Simulation summary

As3 Bi2 Ni4 P1 Sb2 [P1] / PET-OMat-S (machine-learned potential) / volume 18.7 Å³ per atom
Au1 Sb2 Sn1 [I-42d] / PET-MAD-S 1.6 (machine-learned potential) / volume 32.4 Å³ per atom
CdHg2Zn2S5 [Cm] / r2SCAN / volume 23.1 Å³ per atom
Br1 H8 I1 Sb2 [P4mm] / vdW-DF3-opt2 / volume 15.9 Å³ per atom